NbRhSi (Pnma, No. 62), Pt atom occupying a Rh lattice site (PtRh), substituted fraction x = 1/8; PBEsol; electronic DOS in a window of about ±0.4 eV centered on the Fermi energy 0.420 states/eV per atom
FeCoNi₃ (P3m1, No. 156), Ga atom occupying a Ni lattice site (GaNi) (site 6 of 6), 16.7% Ga substitution; HSE06 (remark: doubtful: the cell isn't fully relaxed); electronic DOS in a window of about ±0.4 eV centered on the Fermi energy 0.464 states/eV per atom; near-EF spin polarization -50.67 %; net spin magnetisation per cell 14.38 Bohr magnetons; maximum site-projected spin moment 3.342 Bohr magnetons
Hf₄RhCu (P4/mmm, No. 123); r²SCAN; electronic DOS in a window of about ±0.4 eV centered on the Fermi energy 0.646 states/eV per atom
Y₂IrNiB₂N₂ (P4̄m2, No. 115); r²SCAN; electronic DOS in a window of about ±0.4 eV centered on the Fermi energy 0.280 states/eV per atom
La₂Nb₂O₅S₂ (I4/mmm, No. 139), neutral B at an interstitial site (Bᵢ), 33 atoms per supercell; TM; electronic DOS in a window of about ±0.4 eV centered on the Fermi energy 0.104 states/eV per atom
Mg3Pt12Bi (P4/mmm), neutral Pt vacancy (site 5 of 5), 32-atom cell; PBEsol; electronic DOS in a window of about ±0.4 eV centered on the Fermi energy 0.664 states/eV per atom
CaCo₆Sb₄ (P6̄m2, No. 187); r²SCAN+rVV10; electronic DOS in a window of about ±0.4 eV centered on the Fermi energy 0.542 states/eV per atom; near-EF spin polarization -26.81 %; maximum site-projected spin moment 1.353 Bohr magnetons
hafnium mononitride (P6₃/mmc, No. 194), C atom occupying a N lattice site (CN), substituted fraction x = 1/24; PBEsol; electronic DOS in a window of about ±0.4 eV centered on the Fermi energy 0.243 states/eV per atom
Ba₄Ag₂Ga (R3̄m, No. 166); HSEsol; electronic DOS in a window of about ±0.4 eV centered on the Fermi energy 0.651 states/eV per atom
EuCr₂As₂ (Immm, No. 71), Fe atom occupying a Cr lattice site (FeCr), substituted fraction x = 1/16; r²SCAN; electronic DOS in a window of about ±0.4 eV centered on the Fermi energy 1.126 states/eV per atom; net spin magnetisation per cell 0.006 Bohr magnetons; maximum site-projected spin moment 6.869 Bohr magnetons
TaIr₈Al₂₇ (Cm, No. 8), short dopant–dopant distance; r²SCAN; electronic DOS in a window of about ±0.4 eV centered on the Fermi energy 0.150 states/eV per atom
MgRuIrSn (F4̄3m, No. 216); PBEsol; electronic DOS in a window of about ±0.4 eV centered on the Fermi energy 0.487 states/eV per atom